First-principles data

formula  symmetry  case  functional  remark  result
hexagonal Nb3Te4  P63/m, no. 176  dilute Rh dopant  r2SCAN+rVV10  it replaces Nb; with a chemical potential of -0.65 eV for the replaced atom  solution enthalpy referenced to the pure solute element 0.32 eV
orthorhombic SrPdIn4  Cmcm, no. 63  dilute As dopant  r2SCAN  it replaces In; with a chemical potential of -0.16 eV for the replaced atom  solution enthalpy referenced to the pure solute element -0.06 eV
tetragonal YB4  P4/mbm, no. 127  dilute O at the B position (OB)  r2SCAN  with a chemical potential of -0.64 eV for the replaced atom  solution enthalpy referenced to the pure solute element -0.35 eV
fcc Ir  -  dilute Ag dopant  r2SCAN  it replaces Ir  solution enthalpy referenced to the pure solute element 1.55 eV; solution enthalpy at the solid solubility limit 1.55 eV; solute misfit volume 2.3 Å³ per solute atom; vacancy–solute binding energy at the most strongly binding neighbor site 0.08 eV
silver subfluoride (Ag2F)  P-3m1, no. 164  dilute Ir dopant  r2SCAN  it replaces Ag; with a chemical potential of -0.2 eV for the replaced atom  solution enthalpy referenced to the pure solute element 2.45 eV
Chevrel-phase SrMo6S8  -  dilute Mn dopant  r2SCAN  it replaces Sr; with a chemical potential of -4.06 eV for the replaced atom  solution enthalpy referenced to the pure solute element -0.27 eV
Hf3Si2  P4/mbm  dilute As solute  r2SCAN  it replaces Si; with a chemical potential of -1.33 eV for the replaced atom  solution enthalpy referenced to the pure solute element -1.74 eV
cubic TaC  -  dilute Zr at the Ta position (ZrTa)  r2SCAN  with a chemical potential of -1.38 eV for the replaced atom  solution enthalpy referenced to the pure solute element -2.16 eV
WC-type ZrTe  -  dilute As dopant  r2SCAN  it replaces Te; with a chemical potential of -1.75 eV for the replaced atom  solution enthalpy referenced to the pure solute element -2.15 eV
Co2MnAl  Fm-3m  dilute Ga solute  r2SCAN  it replaces Al; with a chemical potential of -1.0 eV for the replaced atom  solution enthalpy referenced to the pure solute element -0.47 eV
tetragonal NiPdGe  P4/nmm, no. 129  dilute P dopant  r2SCAN  it replaces Ge; with a chemical potential of -1.06 eV for the replaced atom  solution enthalpy referenced to the pure solute element -1.26 eV
hexagonal Sc5Ge3  P63/mcm, no. 193  dilute B at the Ge position (BGe)  r2SCAN  with a chemical potential of -2.45 eV for the replaced atom  solution enthalpy referenced to the pure solute element -0.44 eV
hexagonal Zr2InN  P63/mmc, no. 194  dilute Si dopant  r2SCAN  it replaces In; with a chemical potential of -0.57 eV for the replaced atom  solution enthalpy referenced to the pure solute element -0.14 eV
tetragonal Zr5Te4  I4/m, no. 87  dilute Zn dopant  r2SCAN  it replaces Zr; with a chemical potential of -0.33 eV for the replaced atom  solution enthalpy referenced to the pure solute element 0.78 eV
orthorhombic NiBi  Cmcm, no. 63  dilute Nb dopant  r2SCAN  it replaces Bi; with a chemical potential of 0.0 eV for the replaced atom  solution enthalpy referenced to the pure solute element 0.32 eV
PrPdZn  P-62m  dilute Al solute  r2SCAN  it replaces Zn; with a chemical potential of -0.44 eV for the replaced atom  solution enthalpy referenced to the pure solute element -0.79 eV